DFT results

NiPd5Se (P4/mmm, no. 123), u: 4.9, double counting: fixed, bands: r2scan, kelvin: 600 / r²SCAN+DMFT at 600 K with U = 4.9 eV and a fixed double counting / smaller of the magnetic-ion shares of the valence and conduction band edge states in DMFT, taken as 0 when no gap exists or a wide band sets it 0.00 %
Ni4Pd (R-3m, no. 166), double counting: fixed, bands: pbesol, kelvin: 600 / PBEsol+DMFT at 600 K with a fixed double counting / smaller of the magnetic-ion shares of the valence and conduction band edge states in DMFT, taken as 0 when no gap exists or a wide band sets it 0.00 %
Co5Ni3 (Pn-3m), u: 6.6, double counting: fixed, bands: pbesol, kelvin: 600 / PBEsol+DMFT at 600 K with U = 6.6 eV and a fixed double counting / smaller of the magnetic-ion shares of the valence and conduction band edge states in DMFT, taken as 0 when no gap exists or a wide band sets it 0.00 %
KSrNbMoO6 (Fddd, no. 70), double counting: following, bands: pbesol, kelvin: 600 / PBEsol+DMFT at 600 K / smaller of the magnetic-ion shares of the valence and conduction band edge states in DMFT, taken as 0 when no gap exists or a wide band sets it 0.00 %
Co2RuBe3 (C2/m), double counting: fixed, bands: r2scan, kelvin: 600 / r²SCAN+DMFT at 600 K with a fixed double counting / smaller of the magnetic-ion shares of the valence and conduction band edge states in DMFT, taken as 0 when no gap exists or a wide band sets it 0.00 %
LaYCo2C2 (P-4m2, no. 115), double counting: fixed, bands: r2scan, kelvin: 600 / r²SCAN+DMFT at 600 K with a fixed double counting / smaller of the magnetic-ion shares of the valence and conduction band edge states in DMFT, taken as 0 when no gap exists or a wide band sets it 0.00 %
CrNiSi (Pnma, no. 62), double counting: fixed, bands: r2scan, kelvin: 600 / r²SCAN+DMFT at 600 K with a fixed double counting / smaller of the magnetic-ion shares of the valence and conduction band edge states in DMFT, taken as 0 when no gap exists or a wide band sets it 0.00 %
Fe3Ni2N (C2/m), double counting: fixed, bands: pbesol, kelvin: 600 / PBEsol+DMFT at 600 K with a fixed double counting / smaller of the magnetic-ion shares of the valence and conduction band edge states in DMFT, taken as 0 when no gap exists or a wide band sets it 0.00 % / mean long-time local moment on iron in dynamical mean-field theory 1.96 μ_B